According to r²SCAN, a Si–W defect pair (Si$_{Hf}$–W$_{Hf}$) in monoclinic hafnium oxide (charge 0, C1 symmetry, local vibrational mode: the 2nd highest of 2, mainly a stretch of O-Si) (remark: its lab check passed, but had no case like this; may lie within the host's longitudinal optical band) has an isotope shift of the harmonic wavenumber (³⁰Si in place of ²⁸Si at the defect's Si) of -6.7 cm-1 and an isotope shift of the harmonic wavenumber (¹⁸O in place of ¹⁶O at an O 1.66 Å from the defect's Si) of -27.1 cm-1.